Simulation summary

Mg at the Sc position in YScAl4 (space group F-43m) (1-in-8 replacement) was studied in r²SCAN, where its DOS within ~0.4 eV of EF equals 0.499 states/eV per atom.